Calculated properties

[PBEsol] CoLa2Ni7Zn2 (P-6m2, hexagonal), +3% equibiaxial strain in (0001), other strain components zero: density of states within about 0.4 eV of the Fermi energy = 0.934 states/eV per atom, spin polarisation of the electronic states near the Fermi level = -31.51 %, maximum spin magnetic moment on a single atom = 1.206 μ_B, strain energy E_s = 21.61 meV/atom, mean in-plane stress (negative in compression) = 7.670 GPa
[LDA] NbSi7C8 (P3m1): density of states within about 0.4 eV of the Fermi energy = 0.132 states/eV per atom
[PBE] monoclinic Nb6C5 (C2/m), +1.2% uniaxial strain along [100]: density of states within about 0.4 eV of the Fermi energy = 0.356 states/eV per atom, strain energy E_s = 1.817 meV/atom, axial stress under uniaxial loading (tensile positive) = 4.336 GPa
[LDA] Mo2PtS8Ti (P3m1, trigonal): density of states within about 0.4 eV of the Fermi energy = 0.323 states/eV per atom
[PBEsol] HfTaAl3C4 (P-6m2): density of states within about 0.4 eV of the Fermi energy = 0.134 states/eV per atom
[AM05] NbO8Ta2W (C2/m, monoclinic), +2.4% equibiaxial strain in (001), other strain components zero: density of states within about 0.4 eV of the Fermi energy = 0.499 states/eV per atom
[TPSS] CaNi5SrZn5 (Cmm2, orthorhombic): density of states within about 0.4 eV of the Fermi energy = 0.537 states/eV per atom
[PBEsol] ThCoAl4 (Cmcm): density of states within about 0.4 eV of the Fermi energy = 0.418 states/eV per atom, Hill-averaged shear modulus G_H = 66.54 GPa, VRH Young's modulus = 165.6 GPa, Hill-averaged Poisson ratio = 0.244, longitudinal wave velocity of the polycrystalline aggregate = 5.601 km s⁻¹, shear sound speed (polycrystalline) = 3.257 km s⁻¹
[SCAN] MoO9S2 (P-3m1, trigonal) (remark: doubtful): density of states within about 0.4 eV of the Fermi energy = 0.155 states/eV per atom
[WC] Be5Fe2Al4 (C2/m), -1.2% biaxial strain in the (001) plane: density of states within about 0.4 eV of the Fermi energy = 0.371 states/eV per atom
[vdW-DF-cx] CGa2Th (R-3m, rhombohedral): density of states within about 0.4 eV of the Fermi energy = 0.413 states/eV per atom
[LDA] Hf2ZrC3 (Cmcm), -2.4% biaxial strain in the (001) plane, other dimensions held: density of states within about 0.4 eV of the Fermi energy = 0.141 states/eV per atom
[LDA] NbSe8Ti2V (Pmmm, orthorhombic): density of states within about 0.4 eV of the Fermi energy = 0.570 states/eV per atom, spin polarisation of the electronic states near the Fermi level = 21.18 %, maximum spin magnetic moment on a single atom = 0.729 μ_B
[WC] HgS (P3121) (remark: doubtful): density of states within about 0.4 eV of the Fermi energy = 0.305 states/eV per atom
[PBEsol] TiMoS5 (Pmn21), at 1 GPa (remark: doubtful: the cell's symmetry or starting geometry may have kept it from a lower structure): density of states within about 0.4 eV of the Fermi energy = 0.482 states/eV per atom
[r2SCAN] Co3Te4 (Fd-3m), +3% biaxial strain in the (001) plane: density of states within about 0.4 eV of the Fermi energy = 0.608 states/eV per atom, spin polarisation of the electronic states near the Fermi level = -32.38 %, maximum spin magnetic moment on a single atom = 1.546 μ_B
[PBEsol] B4Ce2Pt3Ru3 (P6/mmm, hexagonal), uniaxial strain ε = +1.5% along [0001] (remark: doubtful): density of states within about 0.4 eV of the Fermi energy = 1.024 states/eV per atom, spin polarisation of the electronic states near the Fermi level = 12.06 %, maximum spin magnetic moment on a single atom = 0.197 μ_B
[optB88-vdW] ordered PtS0.5Se1.5 (P2/m, monoclinic), uniaxial strain ε = -1.5% along [010] (remark: doubtful: the average over energy may be far from the value at the Fermi level itself, and can even change the other way): density of states within about 0.4 eV of the Fermi energy = 0.223 states/eV per atom
[LDA] Ta7NbC2N2 (Pm), -1.2% biaxial strain in the (010) plane: density of states within about 0.4 eV of the Fermi energy = 0.366 states/eV per atom
[revPBE] SrInGe (Pnma), +3% uniaxial strain along [100], other dimensions held: density of states within about 0.4 eV of the Fermi energy = 0.351 states/eV per atom
[r2SCAN] LaWSb3 (Pbcm): density of states within about 0.4 eV of the Fermi energy = 0.482 states/eV per atom
[PBEsol] Li2Mn3GaO8 (R-3m), +0.75% shear strain between [11-20] and [0001]: density of states within about 0.4 eV of the Fermi energy = 0.247 states/eV per atom, spin polarisation of the electronic states near the Fermi level = -95.47 %, maximum spin magnetic moment on a single atom = 2.510 μ_B, strain energy E_s = 0.100 meV/atom, shear stress component = 0.448 GPa
[PBEsol] Nb3O9Pb2Sn (P-3m1, trigonal), uniaxial strain ε = +2% along [11-20]: density of states within about 0.4 eV of the Fermi energy = 0.349 states/eV per atom, strain energy E_s = 1.060 meV/atom, axial stress under uniaxial loading (tensile positive) = 1.551 GPa
[r2SCAN] Co2Ti (P6_3/mmc, hexagonal) (remark: doubtful): density of states within about 0.4 eV of the Fermi energy = 1.125 states/eV per atom, spin polarisation of the electronic states near the Fermi level = -42.74 %, maximum spin magnetic moment on a single atom = 1.423 μ_B
[BLYP] Fe2Ga (Cmmm, orthorhombic): density of states within about 0.4 eV of the Fermi energy = 0.855 states/eV per atom, maximum spin magnetic moment on a single atom = 1.971 μ_B
[PBEsol] C2TaV (P-6, hexagonal): density of states within about 0.4 eV of the Fermi energy = 0.490 states/eV per atom
[PBEsol] AgAl2Co (P4/mmm, tetragonal), collinear AFM, moments changing sign from one (110) plane to the next: density of states within about 0.4 eV of the Fermi energy = 0.475 states/eV per atom, maximum spin magnetic moment on a single atom = 0.000 μ_B, ΔE vs. the FM-initialized calculation = 21.29 meV per Co atom
[PBE+D3(BJ)] NaSSbTe (Pmm2, orthorhombic), at 6 gigapascals (remark: doubtful): density of states within about 0.4 eV of the Fermi energy = 0.227 states/eV per atom
[PBE] FeSSeZn (Cm, monoclinic) (remark: doubtful): density of states within about 0.4 eV of the Fermi energy = 0.684 states/eV per atom
[LDA] ordered Hf0.125Ti0.875N (P2/m, monoclinic): density of states within about 0.4 eV of the Fermi energy = 0.385 states/eV per atom
[optB88-vdW] GaB5N3P3 (P3m1), at 4.5 GPa: density of states within about 0.4 eV of the Fermi energy = 0.098 states/eV per atom
[PBEsol] C3Ta2Zr (C2/m, monoclinic), C2/m ordered phase, 44% dissimilar pairs: density of states within about 0.4 eV of the Fermi energy = 0.288 states/eV per atom, energy relative to the C2/m ordering with 50% unlike pairs = -14.40 meV/atom